Simulation summary

* SrAg5 [P6/mmm], r2SCAN structure: LAK ballistic conductance per unit area across the (0001) plane 0.788 ×10¹⁵ S/m², ballistic conductance per unit area across the (10-10) plane 0.547 ×10¹⁵ S/m², ballistic conductance per unit area across the (11-20) plane 0.561 ×10¹⁵ S/m², ballistic conductance per unit area across the (10-11) plane 0.724 ×10¹⁵ S/m²
* amorphous SiO2, one Ar atom: r2SCAN+rVV10 (remark: a learned potential made the glass) permeation energy barrier ΔE_perm (top of the easiest pathway through the glass, with the free gas as zero), median value for 5 cells 1.15 eV, ZPE-corrected permeation barrier (highest point on the lowest-barrier path through the glass, relative to the free gas, median of 5 cells) 1.18 eV, overall diffusion barrier along the optimal minimum-energy path (MEP) through the glass, referenced to the lowest-energy site (5-cell median) 1.37 eV, ZPE-corrected diffusion barrier (highest point on the lowest-barrier path through the glass, relative to the most stable site, median of 5 cells) 1.39 eV
* Mg substituting for Ni at the (110) twin boundary in MnP-type NiSi, one solute atom per 0.68 nm²: RPBE (remark: not checked against measurements; the fracture surfaces are metastable) free-surface minus interface segregation energy per solute atom (Rice-Wang, negative = embrittling), with the solute at its as-cleaved surface site -1.77 eV
* MgO [No. 225], primary Mg recoil, bonded to 6 O, 184-atom cell at 0 K, kicked about 3° off [110], 43° from pointing at a bonded neighbour, on a line that passes 0.1 Å from the Mg atom 3.0 Å ahead, one trajectory after a recoil of 35.7 eV: DFT-r2SCAN (remark: not checked against measurements) excess potential energy ΔE_pot over the pristine lattice at the trajectory's highest-energy snapshot 22.68 eV
* amorphous In-Zn-O with In:Zn = 1:2, Zn atom (neighbours O at 1.92, 1.94, 2.06 and 2.09 Å; H at 1.94 Å; nearest metal Zn at 2.71 Å; 1.94 Å from the defect) at interstitial H (charge 0; as H on metal; nearest metals Zn at 1.8 Å, Zn at 1.8 Å, Zn at 1.9 Å, Zn at 2.8 Å and In at 3.2 Å): DFT-r2SCAN (remark: a learned potential made the glass; the isotropic part lacks core polarization; this form is never the stable one in HSE06) contact hyperfine coupling to the Zn-67 nucleus -17.2 MHz, principal value of A(⁶⁷Zn) with the smallest magnitude -10.6 MHz, intermediate-magnitude ⁶⁷Zn A-tensor principal component -19.2 MHz, principal ⁶⁷Zn hyperfine coupling constant of largest magnitude -21.7 MHz
* Rh [No. 225], in uniaxial strain normal to (100), lateral lattice held: DFT-r2SCAN (remark: run without spin, though a magnetic state lies lower at the highest stress) elastic strain energy per atom under a tensile strain of 1.2% 2.7 meV/atom, elastic strain energy per atom under a tensile strain of 3% 16.2 meV/atom, elastic strain energy per atom under a tensile strain of 6% 60.5 meV/atom, elastic strain energy per atom under a tensile strain of 9% 127.3 meV/atom
* monoclinic ZrO2 [No. 14], complex of a vacant Zr site and F at the O position, charge -3, on the O site with 3 Zr at 2.05 to 2.16 Å: DFT-r2SCAN (remark: such values missed their lab check, which had only other elements) Zr 3d XPS binding energy shift from the pristine host (initial-state approximation, one atom 2.7 Å away from the defect center) -0.36 eV, Zr 3d XPS binding energy shift from the pristine host (initial-state approximation, one atom 3.0 Å away from the defect center) -0.22 eV, Zr 3d XPS binding energy shift from the pristine host (initial-state approximation, one atom 3.2 Å away from the defect center) -0.91 eV, Zr 3d XPS binding energy shift from the pristine host (initial-state approximation, one atom 3.4 Å away from the defect center) -0.88 eV
* bare ruthenium(0001), reaction Ru(EtCp)2 → C14H17Ru* + H* (by C-H scission; Ru(EtCp)2 = bis(ethylcyclopentadienyl)ruthenium) at a full inhibitor layer of pentanenitrile (bound by BuCN → C5H8N* + ½ H2; 2.5 per nm²), less one molecule per cell,, 1.57 nm² cell, gas at 10 Pa: transition-state theory on rev-vdW-DF2//r2SCAN+rVV10 (remark: not checked against measurements; assumes that the H is carried off; with estimated vibrations) log₁₀ of the net reaction rate per surface site (s⁻¹) at 150 °C, side reactions ignored 0.0, log₁₀ of the net reaction rate per surface site (s⁻¹) at 250 °C, side reactions ignored -0.3, log₁₀ of the net reaction rate per surface site (s⁻¹) at 350 °C, side reactions ignored -0.5